formula, symmetry, system, theory, remark, result
CaNiSiGe2(100), "I4mm, #107", thickness t = 6.3 Å, MACE-MPA-0 (machine-learned potential), -, surface energy σ 0.8 J m⁻²
calcium platinum aluminum silicide (CaPt2AlSi), "P4/nmm, #129", -, HSE12, -, calculated energy gap 0.0 eV
Ge5Si2C, "Cm, #8", "neutral Si-on-C antisite, 32-atom supercell", PBEsol, doubtful: it relaxed to a cell whose proportions differ from the given one's by over 8%, density of electronic states g(E) within roughly 0.4 eV on either side of the Fermi level 0.064 states/eV per atom
Ba2CdB2O6(100), "C2/m, #12", thickness t = 12.7 Å, mBEEF, -, calculated direct band gap 3.153 eV